SbAs3S4Te2 in Cm by DFT (r2SCAN) => harmonic average of the effective mass of holes over crystal directions 0.710 m₀
HfAg2BeS4 in I-42m by DFT (LDA) => harmonic average of the effective mass of holes over crystal directions 3.870 m₀
Nb2GeO6 in C2/c, cell parameters taken from Nb2SnO6 by DFT (r2SCAN) => harmonic average of the effective mass of holes over crystal directions 1.608 m₀
La4InGa3O12 in P-1 by DFT (LDA) => harmonic average of the effective mass of holes over crystal directions 2.308 m₀